TPSS gives InGe [Fd-3m] a formation energy of 0.17 eV per atom.
PBEsol gives TaMoAu2 [Cmmm] a formation energy of 0.06 eV per atom.
RPA@r2SCAN predicts that MgRuNi2C [P4/mmm] has a formation energy of -0.10 eV per atom.
PBEsol gives LaHf2CoIr [Cmcm] a formation energy of -0.49 eV per atom.
PET-OMAD-S (machine-learned potential) predicts that LaZnAl [Imma] has a formation energy of -0.43 eV per atom.
MS2 predicts that Hf3MoIr2 [Cmmm] (remark: doubtful: it includes the strain energy of another functional's geometry) has a formation energy of -0.74 eV per atom.
PBEsol gives Li3GaI4 [I4/mmm] a formation energy of -1.12 eV per atom.
PBEsol predicts that Ga4In [C2/m] has a formation energy of 0.04 eV per atom.
LAK gives CdZn2HgSe3Te [Cm] (remark: doubtful: it includes the strain energy of another functional's geometry) a formation energy of -0.56 eV per atom.
PBEsol gives SbAsO4 [I41/a] a formation energy of -1.25 eV per atom.
PET-OMAD-S+D3(BJ) (machine-learned potential) predicts that SrGaH5 [F-43m] has a formation energy of -0.27 eV per atom.
MS-PBEl gives YScIn2N4 [R3m] (remark: doubtful: it includes the strain energy of another functional's geometry) a formation energy of -0.68 eV per atom.
PBEsol predicts that Pt7Sb [Fm-3m] has a formation energy of -0.10 eV per atom.
r2SCAN gives WMoAl10 [P312] a formation energy of -0.23 eV per atom.
PBEsol gives Cd3ZnTe4 [R3m] a formation energy of -0.37 eV per atom.
As measured, PbBi2Te4 (R-3m) has a formation enthalpy of -168.5 kJ/mol (298 K). LDA gives rucklidgeite (PbBi2Te4) [R-3m] a formation energy of -0.25 eV per atom.
PBEsol gives LiCuF2 [R-3m] a formation energy of -2.01 eV per atom.
PBEsol+D3 gives RbNaZn2Bi2 [P-3m1] (remark: doubtful: it relaxed to a cell whose proportions differ from the given one's by over 8%) a formation energy of -0.19 eV per atom.
HSE06 predicts that ZrPtCoAl [F-43m] (remark: not the ground state) has a formation energy of -1.06 eV per atom.
PBEsol gives HfSc2Au [P4/mmm] a formation energy of -0.39 eV per atom.
r2SCAN gives Be2Zn2Te3Se [Pm] a formation energy of -0.56 eV per atom.
LDA gives Mg5Pd [P4/mmm] a formation energy of -0.25 eV per atom.
PET-MAD-S 1.6+D3(BJ) (machine-learned potential) predicts that Cs3PS4 [I-43m] has a formation energy of -1.21 eV per atom.
r2SCAN gives Ga3AsP2 [Cmc21] a formation energy of -0.49 eV per atom.
SG4 gives BaPtIn5 [P4/mmm] a formation energy of -0.39 eV per atom.
rVV10 predicts that HfSnS4 [C2/c] has a formation energy of -1.04 eV per atom.
SG4 gives Cd3STe2 [Cmc21] a formation energy of -0.40 eV per atom.
SevenNet-0 (machine-learned potential) gives La2AgAuIn2Ga4 [C2] a formation energy of -0.52 eV per atom.
r2SCAN gives Mo2Pb3Sb [Fmm2] a formation energy of 0.28 eV per atom.
r2SCAN gives ScPdF6 [P-1] a formation energy of -2.77 eV per atom.
PBEsol gives BaAgZn2Ga [Imm2] a formation energy of -0.25 eV per atom.
BEEF-vdW predicts that Pb4Hg2Se5Te [P-3m1] has a formation energy of -0.37 eV per atom.